monoclinic Ca₂NiNb₂O₈ [C2/c] by r2SCAN+U -> valence band effective density of states Nv at 300 K 2e+20 cm⁻³, energy separation to the next valence band of the same spin 0.00 eV, energy distance to the opposite-spin VBM 0.27 eV
monoclinic La₂Ir₂Al₃ [C2/m] by r²SCAN -> volume 20.9 Å³ per atom
orthorhombic AgNiPtO₄ [Imma] by r2SCAN+U -> ħω_p 1.01 eV, square root of the mean-square Fermi velocity 1.37 ×10⁵ m/s, resistivity–mean free path product (ρλ) 74.3 ×10⁻¹⁶ Ω m², plasma frequency along the direction where it is lowest 0.65 eV, highest plasma frequency ωp in any direction 1.34 eV, ρλ product along the best axis 48.2 ×10⁻¹⁶ Ω m²
monoclinic AgZn₆Al₂ [C2/m] by r²SCAN -> energy width ΔE of the hyperbolic window 0.00 eV, average interband ε₂ between 800 and 2500 nm 18
triclinic C₂₀H₂₀F₆O₄PS₁₂ [P1̄] by r2SCAN+rVV10 -> C 2p projected DOS at the Fermi level (states/eV per C atom) 0.093, H 1s projected DOS at the Fermi level (states/eV per H atom) 0.002, P 3p projected DOS at the Fermi level (states/eV per P atom) 0.00, O 2p projected DOS at the Fermi level (states/eV per O atom) 0.004, S 3p projected DOS at the Fermi level (states/eV per S atom) 0.29, F 2p projected DOS at the Fermi level (states/eV per F atom) 0.00
Cs2CN2 [Immm] by r²SCAN -> r2SCAN gap without SOC 2.76 eV
monoclinic Li₄TiOsO₆ [C2] by r²SCAN -> Bader partial charge averaged over Li sites 0.90 e, Bader partial charge averaged over Ti sites 2.20 e, Bader partial charge averaged over Os sites 1.94 e, Bader partial charge averaged over O sites -1.29 e
orthorhombic Ag₂MnSnS₄ [Pmn2₁] by r2SCAN shifted to the HSE06 gap -> computed absorption edge offset above Eg 0.07 eV, optical absorption edge at 10 μm⁻¹ (direct transitions only) 3.14 eV, α_direct at λ = 589 nm 5.3 per μm, limiting efficiency of a 0.5-micrometre-thick solar cell based on the direct absorption spectrum 26.6 %